Computed values

We ran LAK on r2SCAN geometries on an O atom (bonded to 1 In, 1 Ga and 1 Zn; 3.01 Å from the defect) at interstitial H (charge -1; as H on metal; nearest metals In at 1.7 Å, Zn at 2.5 Å, Ga at 2.7 Å, Ga at 2.7 Å and Ga at 3.6 Å) in amorphous InGaZnO4 (cooled at 3 K/ps) (remark: such values missed their lab check; a learned potential made the glass; usually not the lowest form at this charge; includes a lasting rearrangement of the glass) and found that its ¹⁷O quadrupole coupling constant (C_Q) is 3.44 MHz.